DFT results

We ran AM05 on ScAlP2 (#156) (external pressure of 4 GPa) and found that its V/N is 21.9 Å^3/atom.
We ran PET-OMAD-S (machine-learned potential) on Sr3Ca3Au2Hg2 (Amm2) (+2% biaxial strain in the (001) plane) and found that its V/N is 30.9 Å^3/atom.
We ran PBEsol on MgZn7O8 (P3m1) and found that its V/N is 11.9 Å^3/atom.
We ran PBE on Ta2Se5 (#65) and found that its V/N is 28.7 Å^3/atom.
When NbMo7N8 (P3m1) (-2% uniaxial strain along [0001]) is calculated with SevenNet-l3i5 (machine-learned potential), the V/N is 10.4 Å^3/atom.
When CdZnSe2 (#115) is calculated with PET-MAD-S 1.6 (machine-learned potential), the V/N is 25.6 Å^3/atom.
When MgSnZn2O4 (#111) is calculated with PBE, the V/N is 14.0 Å^3/atom.
We ran PET-MAD-S 1.6 (machine-learned potential) on Ag2InSn (#187) (-0.75% uniaxial strain parallel to [0001]) and found that its V/N is 21.3 Å^3/atom.